With MACE-MPA-0+D3(BJ) (machine-learned potential), we obtain for As(Ga) (q = 0) (next to 2 As and 2 P) in Ga3PAs2 (space group C222_1, #20) (relative to the pure elements, supercell of 24 atoms) a formation enthalpy of 1.73 eV.

With PET-OMat-S (machine-learned potential), we obtain for V(La) (q = 0) (site 2 of 4) in H-type La2Si2O7 (space group P-1, #2) (relative to the pure elements, supercell of 44 atoms) a formation enthalpy of 13.46 eV.

With PBEsol+D3, we obtain for a neutral Cl vacancy in tetragonal BiOCl (space group P4/nmm) (24-atom cell, from the pure elements) (remark: doubtful: it includes the strain energy of another functional's geometry) a formation enthalpy of 3.58 eV.

With LDA, we obtain for Ir(Ti) (q = 0) in Ti2IrAl3 (space group P6_3/mmc, #194) (relative to the pure elements, supercell of 36 atoms) (remark: doubtful: it includes the strain energy of another functional's geometry) a formation enthalpy of -0.21 eV.

With r2SCAN, we obtain for V(Ag) (q = 0) in Ag2CuTiS4 (space group I-42m, #121) (relative to the pure elements, supercell of 40 atoms) a formation enthalpy of 1.27 eV.

Calculations on V(Ga) (q = 0) in Ba3GaO5 (space group I4/mcm, #140) (relative to the pure elements, supercell of 36 atoms) with MACE-MPA-0 (machine-learned potential) yield a formation enthalpy of 4.84 eV.

With r²SCAN+SOC, we obtain for a neutral Zn-on-Mg antisite in MgAg5Zn2 (space group I4/mcm) (32-atom cell, from the pure elements) (remark: doubtful: it includes the strain energy of another functional's geometry) a formation enthalpy of 0.28 eV.

Calculations on V(S) (q = 0) in PtS2 (space group Fd-3m, #227) (24-atom simulation cell, S-rich chemical potentials) with WC (remark: doubtful: it includes the strain energy of another functional's geometry) yield a formation enthalpy of 1.95 eV.

With r2SCAN, we obtain for H(i) (q = 0) in La3Ti4O12 (space group Amm2, #38) (relative to the pure elements, supercell of 38 atoms) a formation enthalpy of 0.55 eV.

With r2SCAN, we obtain for Fe(Si) (q = 0) (next to 1 Fe and 2 Si) in Fe2Hf3Si4 (space group C2/m, #12) (relative to the pure elements, supercell of 36 atoms) (remark: doubtful: it includes the strain energy of another functional's geometry) a formation enthalpy of 0.78 eV.

With SOGGA11, we obtain for a neutral Pt-on-Zn antisite (9-fold site) in Y2PtZn5 (space group P21/m) (32-atom cell, from the pure elements) (remark: doubtful: it includes the strain energy of another functional's geometry) a formation enthalpy of -1.13 eV.

With HSE06, we obtain for V(Sn) (q = 0) in Mg2SnSiN4 (space group P222_1, #17) (relative to the pure elements, supercell of 32 atoms) a formation enthalpy of 7.36 eV.